## Rb3RhH6 in #225
r2SCAN results
electron band mass: 0.55 m0

## Sc2S2Se in #166
r2SCAN+D3(BJ) results
electron band mass: 0.83 m0

## BaSr2Sb2 in #164
GLLB-SC results
electron band mass: 0.64 m0

## Cu2HfS3 in #12
r2SCAN results
electron band mass: 0.81 m0

## Be2Zn3STe4 in #160
r2SCAN results
electron band mass: 0.23 m0

## CdHfN2 in #156
HSE06 results
electron band mass: 0.25 m0

## Sn3Si5 in #121
PBEsol results
electron band mass: 0.26 m0

## GaAlS2Se in Cm
LDA results
electron band mass: 0.21 m0

## Sr2InO3Cl in P4/nmm
vdW-DF-C09 results
electron band mass: 0.34 m0

## ZrVI6 in #162
r2SCAN+D3(BJ) results
remark: not the ground state
electron band mass: 0.81 m0

## strontium selenogallate in #97
PBEsol results
electron band mass: 0.31 m0

## HgMgC4N4S4 in #82
vdW-DF3-opt1 results
remark: doubtful: it relaxed to a cell whose proportions differ from the given one's by over 8%
electron band mass: 1.47 m0